Computed values

- K2NiF4-type dicalcium silicate [No. 139], H-on-O substitution (next to 2 Si), 1/20 substitution: HSE06 cell length a 3.582 Å, cell parameter along the c axis 11.65 Å, doped-site bond distance d$_{avg}$, averaged over the 2 nearest neighbours 1.843 Å, ΔV$_{atom}$/V$_{atom}$ 1.083 %
- VW5Mo6 [Immm]: r²SCAN cell length a 4.445 Å, unit-cell parameter b 6.289 Å, cell parameter along the c axis 13.36 Å, mass per unit volume 13.75 g/cm^3, average nearest-neighbor distance 2.715 Å, shortest nearest-neighbor distance 2.711 Å
- Y$_{2}$CrMoCSi$_{2}$ [No. 8], W-on-Cr substitution, 1/4 substitution: r²SCAN cell length a 10.86 Å, unit-cell parameter b 3.786 Å, cell parameter along the c axis 7.079 Å, d$_{avg}$ (doped site to nearest atom) 1.985 Å, ΔV$_{atom}$/V$_{atom}$ 1.319 %
- Mg5Ni [P-62m], Ca substituting for Mg (next to 10 Mg and 2 Ni), 1 in 30: r²SCAN cell length a 5.333 Å, cell parameter along the c axis 4.771 Å, doped-site bond distance d$_{avg}$, averaged over the 12 nearest neighbours 3.130 Å, ΔV$_{atom}$/V$_{atom}$ 2.592 %
- CrPd14Ga [P4/mmm]: r²SCAN cell length a 5.512 Å, cell parameter along the c axis 7.794 Å
- ZrNiCuAl [No. 216], Fe-on-Cu substitution, 1/8 substitution: PBEsol cell length a 6.102 Å, doped-site bond distance d$_{avg}$, averaged over the 8 nearest neighbours 2.616 Å, ΔV$_{atom}$/V$_{atom}$ -0.380 %
- ZnSnSb2 [I-42d], Y substituting for Sn, 12.5% Y: r²SCAN cell length a 6.310 Å, cell parameter along the c axis 12.82 Å, doped-site bond distance d$_{avg}$, averaged over the 4 nearest neighbours 2.969 Å, ΔV$_{atom}$/V$_{atom}$ 1.102 %
- Ca$_{6}$PdSb$_{2}$ [No. 189]: r²SCAN cell length a 8.326 Å, cell parameter along the c axis 4.531 Å
- Mn2CoGe [F-43m], Rh substituting for Co, 1 in 8: r²SCAN (remark: doubtful: the run may have ended in a false, metastable or unconverged electronic or spin state) cell length a 5.930 Å, doped-site bond distance d$_{avg}$, averaged over the 8 nearest neighbours 2.675 Å
- MgCu$_{2}$SiS$_{4}$ [No. 31], Sb-on-S substitution (site 2 of 3), 1/16 substitution: HSE06 cell length a 7.584 Å, unit-cell parameter b 6.519 Å, cell parameter along the c axis 6.298 Å, doped-site bond distance d$_{avg}$, averaged over the 4 nearest neighbours 2.578 Å, ΔV$_{atom}$/V$_{atom}$ 2.567 %
- tetragonal zircon bismuth vanadate [No. 141], Ca-on-Bi substitution, 1/6 substitution: r²SCAN cell length a 7.257 Å, cell parameter along the c axis 6.411 Å, doped-site bond distance d$_{avg}$, averaged over the 8 nearest neighbours 2.444 Å, ΔV$_{atom}$/V$_{atom}$ -1.732 %
- tetragonal Nb$_{4}$N$_{3}$, P-on-N substitution (site 2 of 2), 1/15 substitution: r²SCAN cell length a 4.436 Å, cell parameter along the c axis 8.729 Å, doped-site bond distance d$_{avg}$, averaged over the 6 nearest neighbours 2.375 Å, ΔV$_{atom}$/V$_{atom}$ 3.191 %